Computed values

We ran Boltzmann equation in r2SCAN+rVV10 on Ag2CdSiTe4 (I-42m, No. 121) (temperature: 300) and found that its r²SCAN+rVV10 κl,avg at T = 300 K is 0.76 W m⁻¹ K⁻¹, its lowest directional κL at 300 K (r2SCAN, phonon BTE) is 0.61 W m⁻¹ K⁻¹, its r2SCAN Boltzmann-transport lattice thermal conductivity anisotropy (highest/lowest direction) at 300 K is 1.37, its mean ratio of phonon line width to phonon frequency at 300 K (DFT-BTE, r2SCAN) is 5.37 % and its relative coherence contribution to the lattice thermal conductivity at 300 K (BTE, r2SCAN) is 13.42 %.
We ran r2SCAN+U on CaSnW2O8 (010) (C2, No. 5) and found that its specific surface energy is 0.4 J m⁻².